gas-phase reaction Zn(OiPr)2 + HF → ZnF(OiPr) + iPrOH
functional: transition-state theory on PBE0-D3(BJ)
remark: not checked against measurements; the saddle lies below the separated products; the reactants first form a complex; the barrier from the reactants' complex may be much higher; at the collision or kT/h limit
lg(k′/s⁻¹) at 300 °C and 100 Pa coreactant partial pressure, pseudo-first-order: 6.9

nickel monosilicide in Pnma, V_Ni-V_Si divacancy
functional: RPBE
remark: not checked against measurements
association energy for Si vacancy and Ni vacancy (> 0 is attractive): 0.30 eV

an isolated pair of neutral V and Te atoms, lowest electronic state found, spin-unrestricted
functional: scalar-relativistic LDA
remark: unlike r2SCAN's
number of spin-up minus spin-down electrons with the atoms 1.1 Å apart: 1
number of spin-up minus spin-down electrons with the atoms 1.3 Å apart: 3
number of spin-up minus spin-down electrons with the atoms 1.4 Å apart: 3

hydrogen-terminated Si₀.₅Ge₀.₅ (100)-(2×1) with singly capped dimer atoms, modified by adding 3.3 × 10¹⁴ cm⁻² of HF, recoil ejection of GeH2 from the surface, 1.22 nm² cell, 0 K, one simulation of a 6.368 eV kick along the outward normal to the whole GeH₂ unit, which is anchored by 2 Ge-Si bonds and whose Ge sits 3.16 Å below the top atom
functional: r²SCAN molecular dynamics
magnetic moment summed over the atomic spheres of the GeH₂ at 309.34 fs: 0.00 Bohr magnetons
magnetic moment summed over the atomic spheres of the GeH₂ at 405.34 fs: 0.00 Bohr magnetons
magnetic moment summed over the atomic spheres of the GeH₂ at 510.34 fs: 0.00 Bohr magnetons
magnetic moment summed over the atomic spheres of the GeH₂ at 627.34 fs: 0.00 Bohr magnetons

gas-phase metathesis of SiH₃N(CH₃)₂ with Zn(C₂H₅)₂ yielding SiH₂(CH₂CH₃)(N(CH₃)₂) and ZnH(C₂H₅)
functional: PW6B95-D3(BJ)//ωB97X-D3(BJ)
remark: not checked against measurements
enthalpy of reaction at 298 K: -28.9 kJ/mol

hexagonal germanium(IV) oxide, B(Ge), charge -1, atom: O with 1 B at 1.48 Å and 1 Ge at 1.72 Å, 1.5 Å from the defect
functional: r²SCAN ΔSCF
remark: such values missed their lab check
O 1s XPS chemical shift relative to the defect-free host: -1.45 eV
initial-state term of ΔEB(O 1s) (defective minus perfect crystal): -1.65 eV
final-state contribution to the O 1s core-level shift relative to the perfect crystal: 0.20 eV

the gas-phase dissociative ionization e⁻ + AlH2(NEtMe2) → AlH(NEtMe2)⁺ + H + 2 e⁻
functional: PBE0-D3(BJ)//ωB97X-D3(BJ)
remark: not checked against measurements
thermochemical onset at 0 K: 8.50 eV

Al,Y-codoped polar orthorhombic (Pca2_1) Hf₀.₅Zr₀.₅O₂ with Al on 3.12% and Y on 3.12% of the cation sites and compensating vacancies on 1.56% of the O sites, zero stress, one Hf₁₅Zr₁₅AlYO₆₃ special quasirandom structure (SQS)
functional: HSE06
mean static relative permittivity at constant strain: 23.0
static dielectric constant along the long a axis at fixed strain: 19.1
ε22(0), electronic plus ionic, at fixed strain: 24.6
κ along the polar axis c (static, fixed strain): 25.4

(2×2)-O/Ru(0001) (0.25 ML, hcp hollow), surface Ru atom (bonded to 9 Ru, and to N of the adsorbate; 1.2 Å below the adsorbate-free surface's top heavy atom) beside intact adsorbed N2O, θ = 0.99 nm⁻²
functional: r²SCAN on r²SCAN+rVV10 geometries
remark: at best metastable, as a reacted form is lower
initial-state Bader charge of Ru (no core hole): 0.14 e
Bader charge on core-ionised Ru, counting the hole's positive charge: -0.15 e

a-Ta₂O₅ slab with 4.7 surface OH per nm², H2O adsorbed on a full inhibitor layer of trimethoxy(propyl)silane (bound by Si(nPr)(OMe)3 + H* → SiC5H13O2* + CH4O; 1.6 per nm²), 1.27 nm² supercell
functional: ωB97M-V//r²SCAN+rVV10
remark: r2SCAN+rVV10 missed its lab check on layers' densities and losses; one patch of a glass that a learned potential made; the slab has a lower form
molecular adsorption energy (negative if bound): -0.49 eV

amorphous 1:1:2 indium-gallium-zinc oxide, H atom (neighbours In at 2.19 Å (which has 5 O); nearest O at 2.55 and 2.68 Å; H at 0.787 Å) at an O vacancy holding two H (charge +1; as H2; the missing O was bonded to 2 In and 2 Zn; nearest metals In at 2.1 Å, Zn at 2.3 Å, In at 2.6 Å, Zn at 3.0 Å and Ga at 3.4 Å)
functional: r2SCAN
remark: a learned potential made the glass; it may ionize in a larger cell; this form is never the stable one in HSE06
atomic s spin population ρs in the PAW sphere: -0.004 electrons

N at the coincidence interface of Mo(110) with Ru(0001), most stable interstitial site, one solute atom per 1.05 nm², matched at 15:16 surface cells, rotated by 24.7°, Ru strained by 3% and 0.9%
functional: r2SCAN
remark: not checked against measurements; an idealized interface, with no sites tried inside the Ru
energy change on moving the solute from an interstitial site in bulk Mo to the segregation site: -0.88 eV

amorphous 5:1:6 indium-gallium-zinc oxide, H atom (of a hydroxyl; nearest O at 0.978 and 2.03 Å; its O has Zn at 2.03 Å (which has 4 O), Ga at 2.08 Å (5 O), In at 2.51 Å (5 O)) at interstitial H (charge -1; as a hydroxyl; nearest metals Zn at 2.4 Å, Ga at 2.5 Å, Zn at 2.6 Å, In at 2.8 Å and In at 3.0 Å)
functional: LAK on r²SCAN geometries
remark: such values missed their lab check, which had only other elements; a learned potential made the glass; it may ionize in a larger cell; metals trap two of the electrons, and in HSE06 such forms are almost never as stable as charge +1
quadrupolar coupling C_Q(²H): 0.258 MHz
electric-field-gradient (EFG) asymmetry η: 0.03

a-InGaZnO₄ obtained at a quenching rate of 3 K ps⁻¹, O atom (bonded to 2 Ga and 1 Zn; 3.57 Å from the defect) at an O vacancy (charge 0; the missing O was bonded to 1 In, 1 Ga and 1 Zn; nearest metals Ga at 1.5 Å, Zn at 1.8 Å, In at 1.8 Å, In at 3.4 Å and Zn at 3.4 Å)
functional: r2SCAN
remark: such values missed their lab check; a learned potential made the glass
C_Q(¹⁷O): 4.49 MHz
electric-field-gradient (EFG) asymmetry η: 0.26

reaction star-C4* → CCC* + C* on Al/Co-terminated CoAl(110), star-C4: three bare carbon atoms around a fourth
functional: r²SCAN+rVV10//rev-vdW-DF2
remark: not checked against measurements; the energy of spin polarization is rev-vdW-DF2's; the program warned about an electronic state; the slab's lower magnetic state isn't used
ΔE_rxn (species adsorbed separately): -1.31 eV

Si in Fd-3m, Te on Si's site at the Lomer edge dislocation, Burgers vector 1/2⟨110⟩, line along ⟨110⟩, glide plane (001), core structure: 5/7 ring, one defect per 15.4 Å of line
functional: r2SCAN
remark: the crystal between the cell's cores is strongly sheared
shortest bond length of Te at the dislocation core in the +1 charge state: 2.67 Å
Löwdin charge on Te at the dislocation core in charge state +1: 0.25 e
m_Hirshfeld(Te) at the dislocation core, q = +1: 0.05 Bohr magnetons
distance of the lowest-energy site from the dislocation core centre, charge state +1: 3.0 Å
percentage excess in Voronoi volume, in the pristine core, at its preferred site in charge state +1: 20.7 %

2H-tungsten(IV) selenide in P6₃/mmc, Hᵢ–Hᵢ, 2H polytype, at the measured lattice, charge 0, Ci but nearly C2h symmetry, local vibrational mode: the 2nd highest of 5, mainly a rattling of the whole H2 molecule
functional: HSE06
harmonic vibrational frequency: 710 cm^-1

(OH + H)/GaN(101̄0) (one Ga-OH bond per top Ga, one N-H bond per top N)
functional: HSE06 ΔSCF on r²SCAN+rVV10 geometries
remark: its lab check passed, but had no case like this
N 1s core-level binding energy of an interior atom about 6 Å below the surface (relative to vacuum, calibrated against one experimental peak): 402.32 eV

TiO₂ (anatase, 8 f.u.) with Ti partially replaced by 1 Ba and 2 Ta, lowest-energy configuration found, zero stress, space group P2, axes of the ideal anatase cell with a ≤ b
functional: PBEsol on r²SCAN+rVV10 geometries
remark: not checked against measurements
average Born effective charge of Ti along the a axis: 5.80 e
mean Born effective charge Z*bb of Ti: 5.80 e
mean titanium Born dynamical charge along c: 5.12 e
average Born effective charge of Ta along the a axis: 7.39 e
mean Born effective charge Z*bb of Ta: 7.39 e
mean tantalum Born dynamical charge along c: 6.62 e

Si₂H₆* → 2 SiH₃* on Si-precovered Mo(110) (10.7 Si/nm²), surface cell area 1.12 nm²
functional: harmonic transition-state theory on RPBE//rev-vdW-DF2
remark: the reactant is unbound in this method, so this means little
200 °C forward rate constant, log10(k/s⁻¹): 2.7
300 °C forward rate constant, log10(k/s⁻¹): 4.3
400 °C forward rate constant, log10(k/s⁻¹): 5.4

an O vacancy holding two H in amorphous In-Ga-Zn oxide (In:Ga:Zn = 4:1:1), 7 sampled sites that can trap electrons, Fermi level at the conduction band minimum
functional: HISS
remark: a learned potential made the glass; not checked against measurements
fraction of sites for which q = +2 is the stable charge state: 100 %

nickel monoaluminide in Pm3̄m, Cr(Ni)
functional: RPBE
remark: not checked against measurements
formation energy relative to the most stable Cr site in the extreme Ni-rich limit, where a native defect has zero formation energy: 1.08 eV
formation energy relative to the most stable Cr site in the extreme Al-rich limit, where a native defect has zero formation energy: 0.00 eV
defect formation energy relative to the lowest-energy Cr site, with chemical potentials halfway between their extremes: 0.17 eV

bare W(110), reaction Hacac → C5H7O2* + H* (by C-H scission; Hacac = acetylacetone (enol)), 1.13 nm² cell, gas at 10 Pa
functional: transition-state theory on optB88-vdW//r²SCAN+rVV10
remark: r2SCAN+rVV10 missed its lab check on sticking probabilities
Arrhenius Ea of the reaction from the adsorbed state at 250 °C: 0.12 eV
common logarithm of the forward reaction rate coefficient (per second, from the adsorbed state) at 250 °C: 12.0
log kb (base 10, backward reaction, s⁻¹) at 250 °C: 5.4
log10 of the probability of reaction per gas-surface collision at 250 °C: 0.0

the gas-phase dissociation CF3SO3H → CF3SO3 + H, parent molecule: trifluoromethanesulfonic acid
functional: B2GP-PLYP-D3(BJ)//ωB97X-D3(BJ)
remark: not checked against measurements
bond dissociation energy D_0: 4.63 eV